Simulation summary

Compound; Space group; System; Method; Result
Pt5Pd2Zn; C2/m; neutral Pt vacancy (next to 4 Pd, 6 Pt and 2 Zn), 32-atom cell; TM; density of states within about 0.4 eV of the Fermi level 1.026 states/eV per atom
VCo2B4 (vanadium cobalt boride); Immm; -; r2SCAN; volume 7.7 Å³/atom